titanium orthosilicate (TiSiO<sub>4</sub>) (space group F-43m) (+1.5% biaxial strain in the (001) plane) was studied in MACE-MPA-0 (machine-learned potential), where its E<sub>strain</sub> equals 2.386 meV/atom and its average in-plane stress (tensile positive) equals 1.224 GPa.